- ThTl$_3$ (Pm-3m, no. 221): DFT-r2SCAN calculated bandgap 0.00 eV [observed: band gap 0 eV (a metal, no gap)]
- LaIrO$_3$ (Pnma, no. 62): r2SCANh calculated bandgap 2.00 eV
- NaBiTe$_2$ (R-3m, no. 166): DFT-HSE06 calculated bandgap 1.56 eV
- CaFe2O4-type CaGa$_2$O$_4$: an optimally tuned hybrid with spin-orbit coupling calculated bandgap 5.82 eV
- LiNb$_3$Cl$_8$ (Cmce, no. 64): DD-r2SCANH with spin-orbit coupling calculated bandgap 1.94 eV
- ordered Mg$_{0.5}$Hg$_{0.25}$Zn$_{0.25}$S (I-42m, no. 121): DFT-HSE06 calculated bandgap 2.79 eV
- Sr$_4$CuGa$_3$ (Pmm2, no. 25): DFT-r2SCAN calculated bandgap 0.00 eV
- Ba$_3$Ti$_3$O$_6$(BO$_3$)$_2$ (P-62m, no. 189): DFT-r2SCAN calculated bandgap 2.64 eV